Calculated properties

PdPt3 in I4/mmm
functional: r²SCAN
maximum local moment m_max: 0.45 Bohr magnetons
saturation magnetic polarisation Js: 0.28 T
absolute value of the spin polarization at EF: 25 %
FM stabilisation energy against the most favourable competing order: 4.4 meV per magnetic atom